[DFT (r2SCAN)] K2Ag3F8 [P4/mmm]: mean Bader charge (K) = 0.91 e, mean Bader charge (Ag) = 1.21 e, mean Bader charge (F) = -0.68 e
[r²SCAN+rVV10] orthorhombic BaLaCuSeS2 [Cmcm] (remark: elastically unstable): density = 5.10 g/cm³
[DFT (r2SCAN)] orthorhombic CePtAl2 [Cmcm]: resistivity times mean free path along worst axis = 30.3 ×10⁻¹⁶ Ω m²
[DFT (r2SCAN)] orthorhombic Ca2ScAlS5 [Cmc21]: electrons per atom (filled shells, Sc 3d) = 1.6, electrons per atom (filled shells, Al 3p) = 1.7, electrons per atom (filled shells, S 3p) = 5.0, band centre from the valence band top (filled shells, S 3p) = -1.94 eV